Calculated properties

According to r2SCAN, ZrPd3Au3 in P63/m has a DOS at EF with SOC of 0.41 per eV per atom.
At the r2SCAN+rVV10 level, CrTaTe4 in C2/m shows a DOS at EF with SOC of 0.17 per eV per atom.
According to r2SCAN, Mg8Ag6Sn in R-3 has a DOS at EF with SOC of 0.36 per eV per atom.
According to r2SCAN, Cu2Au2Bi in P4/mbm has a DOS at EF with SOC of 0.26 per eV per atom.